Calculated properties

Sc3NiGa3 (space group C2/m) by r²SCAN => volume-normalised absorption cross-section of a small spherical particle in water over 400–700 nm 20 μm²/μm³, volume-normalised absorption cross-section of a small spherical particle in water over 700–1350 nm 5.9 μm²/μm³
Sc3Ru4In (space group R-3m), 99Ru Mössbauer spectrum by r²SCAN => ⟨δ⟩ relative to Ru metal -0.32 mm/s